According to r²SCAN, Ag7Ga3 [C2/m] has a resistivity × MFP, worst axis of 13.4 ×10⁻¹⁶ Ω m².
According to r²SCAN, InZnAu<sub>14</sub> [P4/mmm, no. 123] has an ε<sub>2</sub>^inter(3 eV) of 8.7 and an ε<sub>2</sub>^inter(5 eV) of 4.4.
At the r²SCAN level, κ-Mo<sub>4</sub>Hf<sub>9</sub>B shows a bulk modulus of 151 GPa.
At the r²SCAN level, Al<sub>4</sub>Ga<sub>5</sub>Ag<sub>2</sub> [C2/m, no. 12] shows a mass per unit volume of 5.79 g/cm³.
According to r²SCAN, the 121Sb Mössbauer spectrum of Pd<sub>6</sub>Ba<sub>2</sub>BSb [R-3m, no. 166] has a Sb isomer shift relative to InSb of 2.21 mm/s, an electric quadrupole interaction parameter eQV_zz for antimony of 0.09 mm/s, an EFG V<sub>zz</sub> (Sb) of -0.20 ×10²¹ V/m² and a η<sub>Q</sub>(Sb) of 0.00.
At the r²SCAN level, Au<sub>2</sub>Y<sub>3</sub>Ge<sub>4</sub> [C2/m, no. 12] shows a Ge 4p orbital occupancy per atom of 3.1 and a mean energy of the filled germanium 4p states measured from the Fermi level of -3.47 eV.
At the r²SCAN level, ZnNi<sub>2</sub>Nb [Fm-3m, no. 225] shows a real part of the relative permittivity at 633 nm of 11 and an ε″(633 nm) of 29.
According to HSE06, Zr<sub>3</sub>Lu<sub>4</sub>O<sub>12</sub> [P-1, no. 2] has a calculated energy band gap of 5.90 eV.
At the r2SCAN shifted to the HSE06 gap+SOC level, NpBi<sub>2</sub>TlO<sub>8</sub> [C2/m, no. 12] shows a long-wavelength limit of the optical refractive index n<sub>∞</sub> of 2.61, a high-frequency dielectric constant of 6.79, a refractive index at a wavelength of 589 nm of 2.66, a long-wavelength birefringence of 0.463, a Δn(589 nm) of 0.285 and a direct optical absorption onset E<sub>onset</sub> at 1 μm⁻¹ of 1.52 eV.
At the r²SCAN level, TiAl<sub>10</sub>Ba<sub>3</sub>O<sub>20</sub> [C2/m, no. 12] shows a mean Bader charge on barium atoms of 1.64 e, a mean Bader charge on aluminum atoms of 2.57 e, a mean Bader charge on titanium atoms of 2.36 e and a mean Bader charge on oxygen atoms of -1.65 e.
According to r²SCAN, ScRhAu2 [P4/mmm] has a plasma frequency ω<sub>p</sub> of 3.00 eV, a Fermi velocity v<sub>F</sub> (rms) of 5.67 ×10⁵ m/s, a λ × ρ<sub>0</sub> of 35.0 ×10⁻¹⁶ Ω m², a smallest intraband plasma frequency of 2.67 eV, a maximum plasma energy ħω_p of 3.15 eV and a ρλ along the most favorable axis of 30.5 ×10⁻¹⁶ Ω m².
According to r2SCAN+rVV10, SbPS [P1] has a shear modulus of 12.7 GPa, an elastic modulus of 31.4 GPa, a Poisson's coefficient ν of 0.23, a mass per unit volume of 3.88 g/cm³, a bulk modulus −V(∂P/∂V) of 15.1 GPa and a universal anisotropy index A^U of 4.7.
According to r2SCAN+U, UBe<sub>2</sub>CsCl<sub>8</sub> [R-3, no. 148] has a valence-band separation E<sub>v1</sub> − E<sub>v2</sub> within the VBM spin channel of 0.00 eV and an energy separation between the spin-up and spin-down valence-band maxima of 1.96 eV.
At the r²SCAN level, NiPd4Zn5 [P4/mmm] (remark: elastically unstable) shows an elastic modulus c<sub>11</sub> of 158 GPa, an elastic modulus c<sub>12</sub> of 185 GPa, an elastic modulus c<sub>13</sub> of 140 GPa, an elastic modulus c<sub>33</sub> of 220 GPa, an elastic modulus c<sub>44</sub> of 85.3 GPa and an elastic modulus c<sub>66</sub> of 97.0 GPa.
According to r²SCAN, La8Co3Pt [P1] has a shear modulus of 12.2 GPa, an elastic modulus of 32.6 GPa, a Poisson's coefficient ν of 0.34, a mass per unit volume of 7.20 g/cm³, a bulk modulus −V(∂P/∂V) of 32.7 GPa and a universal anisotropy index A^U of 1.2.
At the r²SCAN level, FrAgF3 [I4/mcm] shows a hole eff. mass (ab plane) of 0.95 m₀ and a m<sub>h</sub>* along c of 19 m₀.
At the r2SCAN+rVV10 level, C<sub>14</sub>H<sub>13</sub>NO<sub>6</sub> [P-1, no. 2] shows a C 2p orbital occupancy per atom of 2.5, an occupied C 2p band center relative to the valence band maximum of -5.75 eV, a H 1s orbital occupancy per atom of 0.6, an occupied H 1s band center relative to the valence band maximum of -6.71 eV, an O 2p orbital occupancy per atom of 4.6 and an occupied O 2p band center relative to the valence band maximum of -4.50 eV.
At the r2SCAN+rVV10 shifted to the HSE06 gap level, K4Ac3PuS8 [R-3m] shows a direct optical absorption onset E<sub>onset</sub> at 1 μm⁻¹ of 3.16 eV, a calculated absorption onset energy minus bandgap of 0.32 eV, a direct optical absorption onset E<sub>onset</sub> at 10 μm⁻¹ of 4.47 eV, a direct-transition absorption coefficient α(589 nm) of 0.00 per μm and an ideal solar cell efficiency η (thickness L = 0.5 μm, direct absorption) of 1.7 %.
At the r2SCAN+SOC level, CdSHBr [P6<sub>3</sub>mc, no. 186] shows a spin-splitting energy ΔE (VB) of 13 meV, a conduction-electron spin splitting of 0.00 meV and a conduction-band spin-splitting coefficient α of 0.12 eV Å.
At the r²SCAN level, ZrCrCuS<sub>4</sub> [Imma, no. 74] shows a bulk modulus of 90 GPa.
At the r2SCAN+rVV10 level, Sn<sub>5</sub>SbTe<sub>4</sub> [I4/m, no. 87] shows a shear modulus of 24.8 GPa, an elastic modulus of 63.5 GPa, a Poisson's coefficient ν of 0.28, a mass per unit volume of 6.60 g/cm³, a bulk modulus −V(∂P/∂V) of 48.1 GPa and a universal anisotropy index A^U of 2.2.
According to r²SCAN, PdPtGe4 [Pnc2] has a resistivity × MFP, worst axis of 34.4 ×10⁻¹⁶ Ω m².
At the r²SCAN level, Ga<sub>2</sub>NiY<sub>6</sub> [P-62m, no. 189] shows an Y 4d PDOS at E<sub>F</sub> (states/eV/Y atom) of 0.72, a Ni 3d PDOS at E<sub>F</sub> (states/eV/Ni atom) of 0.28, a Ga 4s PDOS at E<sub>F</sub> (states/eV/Ga atom) of 0.021 and a Ga 4p PDOS at E<sub>F</sub> (states/eV/Ga atom) of 0.43.
According to r²SCAN, Pt<sub>4</sub>CoV<sub>5</sub> [P4/mmm, no. 123] has a calculated SOC-corrected band gap of 0.00 eV.
At the r²SCAN level, Ra2LuPuO6 [Fm-3m] shows a volume of 16.5 Å^3/atom.
According to r²SCAN, La3Pd8Ga3 [C2/m] has an avg. Bader vol. (La) of 20.7 Å3, an avg. Bader vol. (Pd) of 20.2 Å3 and an avg. Bader vol. (Ga) of 15.1 Å3.
According to r²SCAN, SnIrMgSc [F-43m, no. 216] has an effective mass of electrons of 1.00 m₀.
According to r²SCAN, ordered Mg<sub>0.5</sub>Zn<sub>0.5</sub>Zr<sub>3</sub> [P4/mmm, no. 123] has a resistivity × MFP, worst axis of 20.2 ×10⁻¹⁶ Ω m².
According to r²SCAN, Pd<sub>6</sub>Ca<sub>2</sub>P [R-3m, no. 166] has a Ca 3d PDOS at E<sub>F</sub> (states/eV/Ca atom) of 0.080, a Pd 4d PDOS at E<sub>F</sub> (states/eV/Pd atom) of 0.20 and a P 3p PDOS at E<sub>F</sub> (states/eV/P atom) of 0.47.
According to r²SCAN, OsHgBaO<sub>6</sub> [C2, no. 5] has an n-type DOS effective mass of 13 m₀, a conduction band effective density of states N<sub>c</sub> at 300 K of 1.1e+21 cm⁻³, a CB1–CB2 separation of 0.28 eV, a hole effective mass of 5.4 m₀, an effective hole mass for density of states calculations of 11 m₀ and an effective density of states for holes at T = 300 K of 8.8e+20 cm⁻³.
At the r²SCAN level, Bi3CuO6 [P2/m] shows a net magnetic moment μ of 0.00 μ_B/atom.
According to r²SCAN, RhTl<sub>2</sub>F<sub>8</sub> [C2/m, no. 12] has a Tl 6s orbital occupancy per atom of 1.0, a mean energy of the filled thallium 6s states measured from the Fermi level of -5.25 eV, a Tl 6p orbital occupancy per atom of 0.5, a mean energy of the filled thallium 6p states measured from the Fermi level of -5.67 eV, a Rh 4d orbital occupancy per atom of 7.0 and a mean energy of the filled rhodium 4d states measured from the Fermi level of -2.71 eV.